Relaxed structures from a DFT study of F on N's site at the coherent twin boundary through the cations on (111) in HfN (Fm-3m)

They can include metastable forms and reference structures, such as a clean host or a free molecule. Learned potentials proposed many of the starting structures, and made any amorphous part.

A guest at one site (FHf126N125), relaxed in r2SCAN:
252
Lattice="9.6 0 0 -4.8 8.3139 0 0 0 36.7369" pbc="T T T"
Hf 4.8 0.902 1.227
Hf 3.181 3.706 1.227
Hf 6.419 3.706 1.227
Hf 0 3.708 1.254
Hf -1.589 6.46 1.254
Hf 1.589 6.46 1.254
Hf 1.731 1 1.364
Hf 7.869 1 1.364
Hf 4.8 6.315 1.364
N 0 1.831 2.511
N -3.214 7.398 2.511
N 3.214 7.398 2.511
N 3.226 1.862 2.575
N 6.374 1.862 2.575
N -1.61 4.613 2.567
N 1.61 4.613 2.567
N 4.8 4.589 2.575
N 0 7.402 2.567
Hf 4.8 2.771 3.84
Hf 0 5.543 3.833
Hf 0 0 3.856
Hf -1.572 2.768 3.868
Hf 1.572 2.768 3.868
Hf -3.189 5.569 3.868
Hf 3.189 5.569 3.868
Hf -1.617 8.291 3.868
Hf 1.617 8.291 3.868
N 1.614 0.932 5.197
N 4.8 0.93 5.191
N 7.986 0.932 5.197
N 0 3.72 5.205
N 3.206 3.692 5.191
N 6.394 3.692 5.191
N 4.8 6.45 5.197
N -1.579 6.454 5.205
N 1.579 6.454 5.205
Hf 0 1.836 6.472
Hf 3.195 1.845 6.501
Hf 6.405 1.845 6.501
Hf -1.602 4.618 6.487
Hf 1.602 4.618 6.487
Hf 4.8 4.624 6.501
Hf -3.21 7.396 6.472
Hf 0 7.392 6.487
Hf 3.21 7.396 6.472
N -1.595 2.77 7.74
N 1.595 2.77 7.74
N 4.8 2.771 7.739
N -3.199 5.547 7.74
N 0 5.543 7.739
N 3.199 5.547 7.74
N -1.604 8.311 7.74
N 1.604 8.311 7.74
N 0 0 7.751
Hf 1.6 0.923 9.13
Hf 4.8 0.923 9.131
Hf 8.001 0.923 9.13
Hf 0 3.696 9.13
Hf 3.199 3.695 9.131
Hf 6.401 3.695 9.131
Hf -1.599 6.466 9.13
Hf 1.599 6.466 9.13
Hf 4.8 6.467 9.13
N 0 0 10.521
N 3.199 0.001 10.519
N 6.401 0.001 10.519
N 1.601 2.77 10.519
N 4.8 2.771 10.522
N 7.999 2.77 10.519
N 0 5.543 10.519
N 3.202 5.543 10.519
N 6.398 5.543 10.519
Hf 0 1.847 11.782
Hf 3.2 1.847 11.782
Hf 6.401 1.847 11.782
Hf -1.6 4.619 11.779
Hf 1.6 4.619 11.779
Hf 4.8 4.619 11.782
Hf -3.2 7.39 11.782
Hf 0 7.391 11.779
Hf 3.2 7.39 11.782
N 1.6 0.924 13.07
N 4.8 0.925 13.07
N 8 0.924 13.07
N 0 3.696 13.069
N 3.201 3.695 13.07
N 6.399 3.695 13.07
N -1.599 6.466 13.069
N 1.599 6.466 13.069
N 4.8 6.466 13.07
Hf 0 0 14.398
Hf 3.199 -0.001 14.397
Hf 6.401 -0.001 14.397
Hf -1.599 2.771 14.397
Hf 1.599 2.771 14.397
Hf 4.8 2.771 14.398
Hf -3.2 5.543 14.397
Hf 0 5.543 14.397
Hf 3.2 5.543 14.397
N 0 1.848 15.703
N 3.201 1.848 15.702
N 6.399 1.848 15.702
N -1.6 4.619 15.702
N 1.6 4.619 15.702
N 4.8 4.618 15.702
N -3.2 7.39 15.703
N 0 7.39 15.702
N 3.2 7.39 15.703
Hf 1.6 0.924 16.998
Hf 4.8 0.923 16.999
Hf 8 0.924 16.998
Hf 0 3.695 16.999
Hf 3.199 3.695 16.999
Hf 6.401 3.695 16.999
Hf -1.6 6.467 16.999
Hf 1.6 6.467 16.999
Hf 4.8 6.466 16.998
N 0 0 18.305
N 3.199 0 18.305
N 6.401 0 18.305
N -1.6 2.77 18.305
N 1.6 2.77 18.305
N 4.8 2.771 18.305
N -3.2 5.543 18.305
N 0 5.543 18.306
N 3.2 5.543 18.305
Hf 0 1.848 19.613
Hf 3.2 1.847 19.612
Hf 6.4 1.847 19.612
Hf -1.601 4.618 19.611
Hf 1.601 4.618 19.611
Hf 4.8 4.619 19.612
Hf -3.2 7.39 19.613
Hf 0 7.391 19.611
Hf 3.2 7.39 19.613
N 1.6 0.924 20.908
N 4.8 0.924 20.909
N 8 0.924 20.908
N 0 3.696 20.908
N 3.2 3.695 20.909
N 6.4 3.695 20.909
N -1.599 6.466 20.908
N 1.599 6.466 20.908
N 4.8 6.466 20.908
Hf 0 0 22.213
Hf 3.199 0.001 22.214
Hf 6.401 0.001 22.214
Hf -1.6 2.77 22.214
Hf 1.6 2.77 22.214
Hf 4.8 2.771 22.214
Hf -3.201 5.543 22.214
Hf 0 5.543 22.213
Hf 3.201 5.543 22.214
N 0 1.847 23.541
N 3.201 1.848 23.542
N 6.399 1.848 23.542
N -1.599 4.619 23.541
N 1.599 4.619 23.541
N 4.8 4.618 23.542
N -3.2 7.39 23.541
N 0 7.389 23.541
N 3.2 7.39 23.541
Hf 1.6 0.924 24.829
Hf 4.8 0.923 24.832
Hf 8 0.924 24.829
Hf 0 3.694 24.829
Hf 3.2 3.695 24.832
Hf 6.4 3.695 24.832
Hf -1.601 6.467 24.829
Hf 1.6 6.467 24.829
Hf 4.8 6.467 24.829
N 0 0 26.09
N -1.598 2.771 26.092
N 1.598 2.771 26.092
N 4.8 2.771 26.091
N -3.199 5.544 26.092
N 0 5.543 26.089
N 3.199 5.544 26.092
N -1.601 8.313 26.092
N 1.601 8.313 26.092
Hf 0 1.847 27.481
Hf 3.201 1.848 27.481
Hf 6.399 1.848 27.481
Hf -1.601 4.618 27.48
Hf 1.601 4.618 27.48
Hf 4.8 4.618 27.481
Hf -3.2 7.39 27.481
Hf 0 7.391 27.48
Hf 3.2 7.39 27.481
N 0 0 28.86
N 3.196 0.003 28.871
N 6.404 0.003 28.871
N 1.601 2.767 28.871
N 4.8 2.771 28.872
N 7.999 2.767 28.871
N 0 5.543 28.871
N 3.205 5.544 28.871
N 6.395 5.544 28.871
Hf 1.59 0.918 30.139
Hf 4.8 0.922 30.124
Hf 8.01 0.918 30.139
Hf 0 3.69 30.11
Hf 3.198 3.696 30.124
Hf 6.402 3.696 30.124
Hf -1.605 6.469 30.11
Hf 1.605 6.469 30.11
Hf 4.8 6.478 30.139
N 0 1.864 31.413
N 3.222 1.86 31.406
N 6.379 1.86 31.406
N -1.594 4.622 31.42
N 1.594 4.622 31.42
N 4.8 4.594 31.406
N -3.186 7.382 31.413
N 0 7.383 31.42
N 3.186 7.382 31.413
Hf 3.183 0.022 32.743
Hf 6.417 0.022 32.743
Hf 1.611 2.745 32.743
Hf 7.989 2.745 32.743
Hf 3.228 5.546 32.743
Hf 6.372 5.546 32.743
Hf 0 0 32.755
Hf 4.8 2.771 32.778
Hf 0 5.543 32.771
N 4.8 0.912 34.043
N 0 3.725 34.036
N 3.19 3.701 34.043
N 6.41 3.701 34.043
N -1.574 6.452 34.036
N 1.574 6.452 34.036
N 1.586 0.916 34.1
N 8.014 0.916 34.1
N 4.8 6.483 34.1
Hf 0 1.999 35.247
Hf -3.069 7.314 35.247
Hf 3.069 7.314 35.247
Hf 3.211 1.854 35.357
Hf 6.389 1.854 35.357
Hf -1.619 4.608 35.384
Hf 1.619 4.608 35.384
Hf 4.8 4.606 35.357
Hf 0 7.412 35.384
F 0 0 36.674
N 3.14 0 36.674
N 6.46 0 36.674
N -1.57 2.719 36.674
N 1.57 2.719 36.674
N 4.8 2.771 36.687
N 0 5.543 36.661
N -3.23 5.595 36.674
N 3.23 5.595 36.674
